Computed values

crystal, symmetry, theory, remark, result
TiTa2N3, "P-62c, No. 190", r²SCAN, -, phonon-induced electrical resistivity parallel to the basal plane at 300 K 30.96 μΩ-cm; phonon contribution to the c-axis resistivity at 300 K 20.14 μΩ-cm; λep 0.361; electron MFP at 300 K 8.247 nm
Cu4Li2Pt, "I4/mmm, No. 139", r²SCAN, -, phonon-induced electrical resistivity parallel to the basal plane at 300 K 7.091 μΩ-cm; phonon contribution to the c-axis resistivity at 300 K 7.105 μΩ-cm; λep 0.219; electron MFP at 300 K 18.07 nm
TiMoN, P31m, r²SCAN, -, phonon-induced electrical resistivity parallel to the basal plane at 300 K 65.36 μΩ-cm; phonon contribution to the c-axis resistivity at 300 K 34.60 μΩ-cm; λep 0.446; electron MFP at 300 K 3.572 nm
YNi2Ga4, I4/mmm, r²SCAN, doubtful, phonon-induced electrical resistivity parallel to the basal plane at 300 K 40.12 μΩ-cm
GaLa2Te, "R-3m, No. 166", r²SCAN, -, phonon-induced electrical resistivity parallel to the basal plane at 300 K 111.0 μΩ-cm; phonon contribution to the c-axis resistivity at 300 K 242.4 μΩ-cm; λep 0.692; electron MFP at 300 K 2.468 nm
trigonal dititanium carbide, "R-3m, No. 166", GGA-PBEsol, -, phonon-induced electrical resistivity parallel to the basal plane at 300 K 20.19 μΩ-cm; phonon contribution to the c-axis resistivity at 300 K 38.74 μΩ-cm; λep 0.320; electron MFP at 300 K 5.827 nm
In3AgRh2, "P4/mmm, No. 123", r²SCAN, -, phonon-induced electrical resistivity parallel to the basal plane at 300 K 17.60 μΩ-cm; phonon contribution to the c-axis resistivity at 300 K 13.76 μΩ-cm; λep 0.371; electron MFP at 300 K 10.47 nm
Zn2ZrSb, "I-4m2, No. 119", r²SCAN, -, phonon-induced electrical resistivity parallel to the basal plane at 300 K 23.73 μΩ-cm; phonon contribution to the c-axis resistivity at 300 K 39.98 μΩ-cm; λep 0.389; electron MFP at 300 K 6.862 nm
AlCu2Sr, "P63/mmc, No. 194", r²SCAN, -, phonon-induced electrical resistivity parallel to the basal plane at 300 K 7.432 μΩ-cm; phonon contribution to the c-axis resistivity at 300 K 53.19 μΩ-cm; λep 0.340; electron MFP at 300 K 12.05 nm
AlSr, "P63/mmc, No. 194", r²SCAN, doubtful, phonon-induced electrical resistivity parallel to the basal plane at 300 K 25.39 μΩ-cm; phonon contribution to the c-axis resistivity at 300 K 74.90 μΩ-cm; λep 0.154; electron MFP at 300 K 17.16 nm
Ir3MoTi4, "I4/mmm, No. 139", r²SCAN, -, phonon-induced electrical resistivity parallel to the basal plane at 300 K 27.14 μΩ-cm; phonon contribution to the c-axis resistivity at 300 K 48.10 μΩ-cm; λep 0.451; electron MFP at 300 K 5.087 nm
CaLa3Al8, P3m1, r²SCAN, -, phonon-induced electrical resistivity parallel to the basal plane at 300 K 67.82 μΩ-cm; phonon contribution to the c-axis resistivity at 300 K 64.26 μΩ-cm; λep 0.531; electron MFP at 300 K 3.943 nm
Ir3V, "P63/mmc, No. 194", GGA-PBEsol, -, phonon-induced electrical resistivity parallel to the basal plane at 300 K 13.48 μΩ-cm; phonon contribution to the c-axis resistivity at 300 K 9.013 μΩ-cm; λep 0.239; electron MFP at 300 K 13.13 nm
AlZnV4N2, "P-6m2, No. 187", r²SCAN, -, phonon-induced electrical resistivity parallel to the basal plane at 300 K 27.55 μΩ-cm; phonon contribution to the c-axis resistivity at 300 K 68.26 μΩ-cm; λep 0.412; electron MFP at 300 K 3.924 nm
PdTiB, "P-3m1, No. 164", r²SCAN, -, phonon-induced electrical resistivity parallel to the basal plane at 300 K 5.493 μΩ-cm; phonon contribution to the c-axis resistivity at 300 K 57.66 μΩ-cm; λep 0.200; electron MFP at 300 K 14.51 nm
MoZrGe2Sb2, "P4mm, No. 99", r²SCAN, doubtful, phonon-induced electrical resistivity parallel to the basal plane at 300 K 62.76 μΩ-cm; phonon contribution to the c-axis resistivity at 300 K 45.88 μΩ-cm; λep 0.235; electron MFP at 300 K 8.492 nm